First-principles data

formula; functional; result
Ga in Ge(001) under Br at Δμ = −0.04 eV; r2SCAN; "E_surf 0.263 J m-2; clearing chemical potential -0.854 eV; distance to the nearest phase boundary 0.77 eV; E_seg -0.0489 eV"
B in Si(001) under +3% strain exposed to Sb at Δμ_Sb = −0.12 eV; r2SCAN; "E_surf 0.397 J m-2; distance to the nearest phase boundary 0.97 eV; E_seg 0.221 eV"
Ge in Si(001) at −1.5% strain under H at Δμ = −0.45 eV; LDA; "E_surf 0.767 J m-2; clearing chemical potential -1.04 eV; mean surface stress τ 0.716 N/m; distance to the nearest phase boundary 0.26 eV; E_seg -0.0283 eV"